Simulation summary

When ordered Sr0.5Ca0.5F2 (No. 166) is calculated with DFT (r2SCAN) (remark: without LO-TO splitting), the highest zone-center phonon frequency is 329 cm-1.
When In3Pt2PdY3 (No. 189) is calculated with PBEsol + SOC, the plasma energy (a) is 2.8 eV and the plasma energy (c) is 4.8 eV.